We ran r2SCAN on the (110) surface plane of Ta3TiSi2 in Fmm2, No. 42 and found that its specific surface energy is 2.5 J m⁻².

When Sr5Au2O8 in I4/mmm is calculated with r2SCAN+rVV10, the total magnetic moment per atom is 0.0 μB per atom.

When the (111) surface plane of B2 ZnLu in Pm-3m, No. 221 is calculated with r2SCAN, the specific surface energy is 1.5 J m⁻².

When InSe in P-3m1, No. 164 is calculated with HSE06, the calculated min. direct gap is 0.99 eV and the calculated band-gap energy (incl. SOC) is 0.96 eV. As measured, InSe (phase not stated) has a band gap of 1.2 eV. As measured, InSe (rhombohedral, R3m) has a smallest direct gap of 1.35 eV.

We ran r2SCAN on Ca3Pt3Ga in Cmcm and found that its shear modulus is 31 GPa and its modulus of elasticity is 81 GPa.

We ran the study of doping limits (r2SCAN, against HSE06's band edges) on CuLuS2 in P3m1, No. 156 and found that its n-type doping limit below the conduction band minimum is 1.23 eV, its p-type doping limit relative to the valence band maximum is 0.24 eV and its minimum of the electron and hole doping limits is 0.24 eV.

We ran r2SCAN on Co2ZrY2 in Immm, No. 71 and found that its crystal density is 6.21 g cm⁻³, its signed distance to the hull of all other phases (positive above) is 101 meV atom⁻¹, its cohesive energy per atom is 4.75 eV/atom and its total DOS at the Fermi energy is 0.84 per eV per atom.

We ran r2SCAN on Al4As3N in P-43m, No. 215 and found that its bulk modulus B_0 is 94 GPa.

When CrPdTe4 in P2/m, No. 10 is calculated with r2SCAN+rVV10, the total magnetic moment per atom is 0.0 μB per atom.

We ran OFR2 on B2 FeCo in Pm-3m and found that its E_form is -0.1 eV/atom.

We ran r2SCAN on the (100) surface of Ba4In6O13 in Iba2 and found that its specific surface energy is 0.9 J m⁻².

We ran r2SCAN on a neutral V_C center in NbZr4C5 in I4/mmm, No. 139 and found that its change in net spin moment caused by a single vacancy is 0.00 μ_B.

We ran r2SCAN on B20 MnGe and found that its shear modulus is 57 GPa and its modulus of elasticity is 138 GPa.

We ran r2SCAN on the (112) surface plane of AlSc3C4 in Immm, No. 71 and found that its specific surface energy is 1.6 J m⁻².

We ran r2SCAN on the (010) surface of HfMoNi6 in Pmm2 (no spin) and found that its specific surface energy is 2.4 J m⁻².

We ran RPBE on the (20-1) surface of ReGe2 in C2/m and found that its work function Φ is 4.4 eV.

We ran the study of a defect (r2SCAN, against HSE06's band edges, with one trapped carrier's self-interaction removed) on a Li_Mg center in NiMg6O8 in Fm-3m, No. 225 and found that its defect formation energy (DFE) with E_F at the center of the band gap, under defect-favoring growth conditions is 1.36 eV.

We ran r2SCAN on the (410) surface plane of Rh4ScSi2 in Pnma, No. 62 and found that its ΔE_ads of undissociated N2 at the r²SCAN level is -1.01 eV.

When the (114) surface plane of NbHfGe in I4/mmm, No. 139 is calculated with PBEsol, the specific surface energy is 2.3 J m⁻².

When paulmooreite (Pb2As2O5) is calculated with r2SCAN, the position of the hole polaron level relative to the valence band edge is 1.29 eV, the hole self-trapping energy is 0.49 eV and the depth of the self-trapped hole level on O is 0.00 eV.

When the (112) surface of Pt5ZnAs in P4/mmm is calculated with r2SCAN+rVV10, the work function Φ is 5.3 eV.

We ran HSE06 on LiCl in P63mc and found that its calculated min. direct gap is 7.41 eV. Experimentally, LiCl (Fm-3m) has a band gap of 9.5 eV (approximate, exciton absorption not clearly separated, optical absorption).

When Cu4LaCa in Immm, No. 71 is calculated with r2SCAN, the calculated band gap E_g is 0.0 eV.

We ran r2SCAN on WVTa in I4mm, No. 107 and found that its crystal density is 14.67 g cm⁻³, its signed distance to the hull of all other phases (positive above) is 108 meV atom⁻¹, its cohesive energy per atom is 6.91 eV/atom and its total DOS at the Fermi energy is 1.02 per eV per atom.